Simulation summary

| formula | symmetry | system | theory | remark | result |
|---|---|---|---|---|---|
| alpha-Al2O3 | - | Ta-for-Al substitution, neutral charge state, spin moment 2 μB, defect density 1×10²⁰ cm⁻³, orientationally averaged | PBEsol (partly with r2SCAN force constants) + T-matrix and Boltzmann transport | the same calculation in r2SCAN missed its lab check; leaves out scattering by the defect's spin or reorientation; may not be converged in the phonon mesh; sensitive to a small gap between the defect's levels | lattice thermal conductivity at 300 K (free paths limited by boundaries to 20 nm) 10.0 W/(m K); lattice thermal conductivity at 300 K (free paths limited by boundaries to 100 nm) 14.3 W/(m K); lattice thermal conductivity at 300 K (free paths limited by boundaries to 1000 nm) 19.2 W/(m K) |
| transition state in the aqueous oxidation of the Si-Si bond of Si(OH)3-SiH2BH3⁻ (a cluster model of boron-doped silicon) by H2O2 | - | 3 further explicit waters, etchant at 1 mol/L, one-step oxidation; at this point: 2 Si-O bonds form, Si-Si breaks, O-O breaks and 3 H transfers | B3LYP-D4/C-PCM | - | Si-Si distance (bond to the leaving group) 2.432 Å; magnitude of the imaginary frequency 449 cm-1; Si-O distance (forming bond) 1.799 Å; angle between the forming bond and the bond to the leaving group 79 degrees |
| HF-induced cleavage of the Sn-O bond in the Sn(OH)3-OZn(OH)(H2O)2 cluster model of an In, Ga, Zn or Sn oxide (e.g. IGZO or ITO), in aqueous solution | - | pathway with the entering group first bound to the metal, at 1 M etchant with 3 more explicit waters | LC-ωPBE-D3(BJ)/SMD//B3LYP-D4 | this method missed its lab check; includes the metal's uptake of water; the metal may hold too few waters; forms with a further bridge, which can be much lower, were left out | Gibbs energy of the first transition state relative to the separated reactants (Sn-F forms, 25 °C) -79.4 kJ/mol; Gibbs energy of the intermediate relative to the separated reactants (with the bond whole and a new group other than water on the metal, 25 °C) -131.6 kJ/mol; Gibbs energy of the second transition state relative to the separated reactants (Sn-O breaks, 25 °C) -68.4 kJ/mol; Gibbs energy of the product complex relative to the separated reactants (25 °C) -110.6 kJ/mol |
| the reaction CH2N* → CH2* + N* on Sc/Si-terminated ScSi(010) (axes c < a < b) | - | - | optB88-vdW//rev-vdW-DF2 | not checked against measurements | reaction energy (each species adsorbed separately) 0.16 eV |
| wurtzite AlN | P63mc | S on N's site next to Sc on Al's site, charge 0, spin 1/2, about Cs symmetry, nucleus: Al with 4 N at 1.84 to 1.91 Å, 3.1 Å from the atom with the most spin, mean of 2 alike | HSE06 hybrid DFT | - | net spin on the atom (in its Voronoi cell) 0.035 electrons; net p spin on the atom (in its PAW sphere) 0.003 electrons; net d spin on the atom (in its PAW sphere) 0.003 electrons |
| zircon-type HfSiO4 | - | defect pair of a Ti-for-Hf substitution and a Si-site vacancy, charge -1, spin 1/2, about C2v symmetry, nucleus: O with 1 O at 1.31 Å and 2 Hf at 2.14 to 2.81 Å, with the most spin, mean of 2 alike | DD-PBE0 on HSE06 geometries | - | isotropic ¹⁷O hyperfine coupling a -45.1 MHz; axial ¹⁷O hyperfine coupling b (A∥ = a + 2b) -87.1 MHz; net spin on the atom (in its Voronoi cell) 0.497 electrons |
| polar orthorhombic (Pca21) HfO2 with Sc on 12.5% of the cation sites and compensating vacancies on 3.12% of the O sites | - | (111) film at -2% biaxial strain, one quasi-random Hf28Sc4O62 cell, uniform polarization reversal with the polar and spacer layers swapping roles | r2SCAN+rVV10 | not checked against measurements | switching barrier 76.5 meV per formula unit; energy of the reversed state relative to the start, with the dopants left in place 44.9 meV per formula unit; spontaneous polarization (half the charge switched along c) 50.9 μC/cm²; spontaneous polarization (normal to the film) 30.4 μC/cm² |
| 4H-SiC | - | Pt-for-Si substitution, 4H polytype, charge -1, spin 3/2, on the hexagonal site of Si, about C3v symmetry, nucleus: C with 3 Si at 1.84 Å and 1 Pt at 2.07 Å, 2.07 Å from the atom with the most spin, mean of 3 alike | DD-PBE0 on HSE06 geometries | - | isotropic ¹³C hyperfine coupling a 7.36 MHz; axial ¹³C hyperfine coupling b (A∥ = a + 2b) 6.39 MHz; net spin on the atom (in its Voronoi cell) 0.278 electrons |